Simulation summary

compound	space group	case	method	remark	result
Al6Ge	P-4m2, No. 115	-	r2SCAN	-	formation energy 0.02 eV per atom
WMn4B2	Cmmm	-	r2SCAN	the magnetic order is undecided	largest atomic magnetic moment 2.40 Bohr magnetons; saturation magnetisation μ_0M_s 0.00 T; magnitude of the spin polarisation P at the Fermi energy 0.00 %; ferromagnetic stabilization energy relative to the lowest competing magnetic order -4 meV per magnetic atom
Fe3Ni24Ge5	Pm-3m, No. 221	-	r2SCAN	-	rigidity modulus 95 GPa; elastic modulus (E) 247 GPa
LaTi4Pd2	P4/nmm	-	r2SCAN	-	mass density 6.77 g/cm³; E_hull (compound itself excluded from the hull) 46 meV/atom; atomization energy per atom 4.80 eV per atom; DOS(E_F) 0.92 per eV per atom
NdMgTe3	Pbcm, No. 57	NM calculation	r²SCAN+rVV10	-	mass density 6.25 g/cm³; DOS(E_F) 0.103 per eV per atom
MoFe3Au3ZnSn	P4mm, No. 99	-	r2SCAN	-	mass density 11.89 g/cm³; E_hull (compound itself excluded from the hull) 66 meV/atom; atomization energy per atom 3.87 eV per atom; DOS(E_F) 0.46 per eV per atom
NbCoAl	Imma, No. 74	-	r2SCAN	-	average volume per atom 14.1 Å^3/atom
PNTe	P-62m, No. 189	-	r²SCAN+rVV10	-	average volume per atom 22.4 Å^3/atom
KScTe2	R-3m	(10-17) surface	r²SCAN+rVV10	-	surface energy γ 0.44 J m⁻²
Cu2In2O5	Pna21	-	a study of an altermagnet's splitting in HSE06 (with r²SCAN's k-mesh correction)	from a coarse k-mesh	average altermagnetic splitting ⟨ΔE⟩ from HSE06 0.004 eV
Cr6PdGa4 (041)	Cmc21, No. 36	-	r2SCAN	-	surface energy γ 1.70 J m⁻²
V2(CN2)N2	Cmc21, No. 36	-	r2SCAN	-	rigidity modulus 12 GPa; elastic modulus (E) 34 GPa
Hg2GeBi4	P-42m, No. 111	-	r²SCAN+rVV10	-	average volume per atom 33.4 Å^3/atom
Cu5(BO3)Se	Pnma, No. 62	-	r²SCAN+rVV10	-	mass density 6.41 g/cm³; E_hull (compound itself excluded from the hull) 87 meV/atom; atomization energy per atom 4.69 eV per atom
CsBiMoSe5	Pmna	-	r2SCAN	-	average volume per atom 44.0 Å^3/atom
WSb2Se5	P-1, No. 2	-	r²SCAN+rVV10	-	formation energy -0.37 eV per atom